First-principles data

Compound & Space group & System & Method & Remark & Result \\
\hline
vacancy-compensated Na-doped Pca2₁ HfO$_{2}$, Na on 6.25% of cation sites and vacancies on 4.69% of O sites & - & fully relaxed Hf$_{30}$Na$_{2}$O$_{61}$ supercell, one special quasi-random structure & DFT-LDA & not checked against measurements; the polar phase is strongly distorted & mean optical dielectric constant 4.95 \\
amorphous InZnO_x (In/Zn = 1/2) & - & Zn atom (bonded to 5 O; 3.35 Å from the defect) at interstitial H (charge +1; as a hydroxyl; nearest metals Zn at 2.3 Å, In at 2.7 Å, Zn at 2.8 Å, In at 2.9 Å and Zn at 3.0 Å) & DFT (r2SCAN) & such values missed their lab check; a learned potential made the glass; includes a lasting rearrangement of the glass & ⁶⁷Zn quadrupolar coupling constant C_Q -13.3 MHz; quadrupole asymmetry parameter η 0.61 \\
the reaction cyclo[CH(SiI)CHCHCHCH]* → (Cp)* + SiI* on Ni/Si-terminated NiSi(010) (axes b < a < c) & - & - & rev-vdW-DF2 & this method missed its lab check & reaction barrier measured from the adsorbed reactant 0.67 eV \\
gas-phase ligand transfer V(N(CH$_{3}$)$_{2}$)4 + SiH$_{2}$Cl$_{2}$ -> V(N(CH$_{3}$)$_{2}$)3Cl + SiH$_{2}$ClN(CH$_{3}$)$_{2}$ & - & - & ωB97X-D3(BJ) & - & first reactant's reacting V–N bond length 1.85 Å; Mayer bond order of the reacting V-N bond in the first reactant 0.95; Hirshfeld partial charge on the V atom of the first reactant 0.43 e; reacting Si-Cl bond distance in reactant 2 2.04 Å; Mayer bond order (MBO) of the reactive Si–Cl bond in the second reactant 1.18; Hirshfeld atomic charge q(Si) in the second reactant 0.35 e \\
monoclinic hafnium oxide & P2$_{1}$/c & Sn$_{\mathrm{Hf}}$-C$_{\mathrm{O}}$ associate, charge -1, spin 1/2, on the O site with 4 Hf at a mean 2.20 Å, about C1 symmetry, nucleus: Hf with 6 O at 2.03 to 2.28 Å and 1 C at 2.24 Å, 2.24 Å from the atom with the most spin & DD-PBE0 on HSE06 geometries & this charge is never the stable one & site spin magnetisation (Voronoi-cell integration) 0.034 electrons \\
amorphous InZnO_x (In/Zn = 1/3) & - & O atom (bonded to 4 Zn at 1.92 to 2.16 Å), pristine structure from quench run 5 & LAK on r²SCAN geometries & such values missed their lab check; a learned potential made the glass & C_Q(¹⁷O) -2.72 MHz \\
slab model of the monoclinic ZrO$_{2}$ (001) surface (P21/c, free-standing, 6 cation layers) & - & 2×1, no adsorbates, 1 Nb_Zr + 1 N_O / 54 Å², dopants in cation layer 2 counted from the surface & r²SCAN on r²SCAN+rVV10 geometries & not checked against measurements & E$_{sol}$(Nb), monoclinic NbON consumed, monoclinic ZrO$_{2}$ released 0.328 eV per Nb; change in E$_{vac}$(dopant side) − E$_{vac}$(far side) due to doping 0.15 eV \\
Al(CH$_{3}$)$_{2}$Cl$_{2}$* dissociation to Al(CH$_{3}$)Cl$_{2}$* + CH$_{3}$* on Ni$_{2}$Al$_{3}$(10$\bar{1}$1)-Al & - & - & rev-vdW-DF2 & this method missed its lab check & reaction barrier measured from the adsorbed reactant 0.38 eV \\